Calculated properties

- alpha-quartz SiO2 (P3221), O-site P (PO), charge -1, C1 symmetry: HSE06 at r2SCAN's lattice average P–Si bond length over 2 bonds to the defect P 2.092 angstrom